Simulation summary

Crystal	Symmetry	Theory	Result
monoclinic LuP₅O₁₄	C2/c	r²SCAN + spin-orbit coupling	spin-splitting energy ΔE (VB) 0.00 meV; coefficient α of the SOC-induced valence-band spin splitting 0.00 eV Å; energy separation of the spin-split conduction bands 0.00 meV; conduction-band spin-splitting coefficient α 0.00 eV Å
tetragonal Y₄Mg₃Fe	P4/mmm	r2SCAN	4d-projected electron count per Y site in the occupied bands 2.4; yttrium 4d band centre (filled states only, Fermi level at zero) -1.22 eV; 3d-projected electron count per Fe site in the occupied bands 6.6; iron 3d band centre (filled states only, Fermi level at zero) -2.66 eV